When trigonal YIn5N6 (yttrium indium nitride) [#157] (temperature: 300, grain: 50) is calculated with Boltzmann equation in r2SCAN, the average lattice thermal conductivity at room temperature from the Boltzmann transport equation with r2SCAN is 50.53 W/mK, the minimum over directions of the lattice thermal conductivity κl at room temperature from r2SCAN Boltzmann transport is 47.86 W/mK, the highest-to-lowest directional ratio of lattice thermal conductivity κl at room temperature obtained by solving the BTE with r2SCAN force constants is 1.17, the mean ratio of phonon line width to phonon frequency at room temperature (DFT-BTE, r2SCAN) is 0.30 %, the fraction of the phonon thermal conductivity carried by interband tunneling at room temperature (r2SCAN BTE) is 1.00 % and the average lattice thermal conductivity at room temperature for a grain size of 50 nm (r2SCAN) is 15.5 W/mK.
When RbSrSb [P4/nmm] is calculated with hybrid DFT (HSE06), the calculated smallest valence-to-conduction band separation at the same k-point is 1.85 eV and the calculated band gap including spin-orbit coupling is 1.71 eV.